Computed values

rhombohedral Cd5Sn3Se8 (space group No. 166) (under biaxial strain of +3% in the (0001) plane) was studied in PET-OMat-S (machine-learned potential), where its energy relative to the unstrained structure equals 11.20 meV atom⁻¹ and its half-trace of the in-plane stress tensor (compression negative) equals 2.313 GPa.
Within rSCAN, tetragonal SrZnSi (space group No. 109) is found to have a DOS near EF (about ±0.2 eV) of 0.422 states/eV per atom.